According to r²SCAN+U+rVV10, FeNaBr$_{4}$ in P-42c, #112 has a hole mass (in the ab plane) of 19 m_e and a hole mass (along c) of 21 m_e. According to DFT (r2SCAN), La$_{2}$BaGeN$_{4}$ in Cmcm, #63 has a hole mass (along a) of 1.4 m_e, a hole mass (along c) of 8.5 m_e and a hole mass (along b) of 10 m_e. At the r²SCAN+U+rVV10 level, VTlBr$_{2}$F in P4/mmm, #123 shows a hole mass (in the ab plane) of 8.0 m_e and a hole mass (along c) of 6.1 m_e. According to r²SCAN+rVV10, Rb$_{4}$TeS in P4/mmm, #123 has a hole mass (in the ab plane) of 6.4 m_e and a hole mass (along c) of 8.3 m_e.